Simulation summary

| Crystal | Symmetry | System | Method | Remark | Result |
|---|---|---|---|---|---|
| Sr2CuSi2O7 | P-421m | - | MACE-MPA-0 (machine-learned potential) | - | bulk modulus B0 86 GPa |
| ZnAl4As4Se | R3m, no. 160 | (11-20) slab, 8.0 Å thick film | DFT-PBEsol | - | IP 5.4 eV |
| hafnium oxide | P42/nmc, no. 137 | gadolinium-for-hafnium substitution, on 1 of 8 sublattice sites | PET-OMat-S+D3(BJ) (machine-learned potential) | - | substitution energy 2.4 eV |
| Ir5GaAl4 | P4/mmm, no. 123 | neutral iridium on the aluminum site (site 2 of 2), 40-atom simulation cell, with respect to the elemental phases | DFT-r2SCAN | - | formation energy 4.0 eV |
| ScHfN2 | P63/mmc, no. 194 | oxygen-for-nitrogen substitution, on 1 of 16 sublattice sites | DFT-r2SCAN | - | substitution energy -1.7 eV |
| NbPdZn2 | P4/mmm, no. 123 | (110) slab, 4.1 Å thick film | DFT-HSE06 | doubtful: it includes the strain energy of another functional's geometry | γ_surf 1.5 J/m² |
| RuRh5Al6 | Immm | (001) surface, 12.6 Å film | r2SCAN+D3(BJ)-ATM | - | γ_surf 2.5 J/m² |
| Ti6Rh7Al16 | Fm-3m, no. 225 | manganese-for-titanium substitution, on 1 of 6 sublattice sites | DFT-r2SCAN | - | cell length a 12.03 Å; doped-site bond distance d_avg, averaged over the 16 nearest neighbours 3.155 Å; ΔV/V (per-atom volumes) -0.472 % |
| Mg6NiO8 | Fm-3m, no. 225 | - | PBEsol+U | - | bulk modulus B0 151 GPa |
| MgCd3Te4 | P-43m | Au substituting for Cd, 1 in 12 | DFT-HSE06 | - | calculated max. energy gap near EF 1.508 eV; calculated E_LUMO − E_HOMO 0.000 eV |
| Cs2TeI4 | I4/mmm, no. 139 | neutral tellurium vacancy, 28-atom supercell | DFT-r2SCAN | - | average outward relaxation of the first-neighbor shell around the defect 0.044 Å; max. displacement of host atoms 0.189 Å |
| Ge2Te3 | P-31m | sheet, 4 layers | rVV10 | - | vacuum work function 5.2 eV |
| NaAu3TiTe4 | P-43m | - | DFT-HSE06 | - | calculated max. energy gap near EF 1.454 eV; calculated E_LUMO − E_HOMO 1.454 eV |
| RuCoNi2 | P-6m2, no. 187 | (11-20) slab, 5.1 Å thick film | WC | - | total magnetic moment per atom 0.8 Bohr magnetons per atom |
| Y2CuAl3 | P3m1, no. 156 | zinc-for-copper substitution, on 1 of 4 sublattice sites | DFT-HSE06 | - | density of states within about 0.4 eV of the Fermi energy 0.303 states/eV per atom |
| CoNi2Sn4 | C2/m, no. 12 | (001) slab, 10.0 Å thick film | DFT-HSE06 | - | vacuum work function 4.1 eV |
| Ti4Nb2Mo | P-1, no. 2 | (001) slab, 6.0 Å thick film | DFT-HSE06 | - | calculated band gap 0.0 eV |
| BaSiF6 | Fm-3m | (001) surface, 12.8 Å film | DFT-PBEsol | - | γ_surf 0.3 J/m² |
| Sc4Ga5Al | P4/m, no. 83 | neutral gallium vacancy (4-fold site), 30-atom supercell | DFT-r2SCAN | - | density of states within about 0.4 eV of the Fermi energy 0.465 states/eV per atom |
| monocalcium aluminate | P21/m, no. 11 | zirconium-for-aluminum substitution (site 2 of 2), on 1 of 8 sublattice sites | r2SCAN+D3(BJ)-ATM | - | substitution energy 3.2 eV |
| Co3Ag2Cu2 | I4mm, no. 107 | - | DFT-PBEsol | - | minimum optical phonon frequency ω_min at the Γ point (imaginary modes negative) 71.47 cm^-1 |
| Sr3Ca3Ga4P8 | C2, no. 5 | - | DFT-PBEsol | - | formation energy -0.9 eV/atom |
| Rh5PtNi2 | I4/mmm, no. 139 | neutral interstitial oxygen atom, 32-atom simulation cell, with respect to the elemental phases | DFT-r2SCAN | - | formation energy 1.1 eV |
| molybdenum dioxide | - | thin film exposing the (111) face, thickness ≈ 8 Å, S substituted for the outermost O | WC | - | total magnetic moment per atom 0.2 Bohr magnetons per atom |